Calculated properties

TmSc2In3Se6 (C2/m) was studied in r2SCAN+rVV10 shifted to the HSE06 gap, where its index of refraction along a at a wavelength of 589 nm equals 3.60, its refractive index along the b axis at 589 nm equals 3.61 and its index of refraction at 589 nm for light polarized perpendicular to the ab-plane equals 4.17.
C18H14N2O4Zn (C2/c) was studied in r2SCAN+rVV10, where its N 2p electron count per atom (filled states) equals 3.7, its band center ε_2p − E_VBM of occupied N states equals -4.63 eV, its H 1s electron count per atom (filled states) equals 0.7, its band center ε_1s − E_VBM of occupied H states equals -5.65 eV, its Zn 3d electron count per atom (filled states) equals 9.9 and its band center ε_3d − E_VBM of occupied Zn states equals -4.32 eV.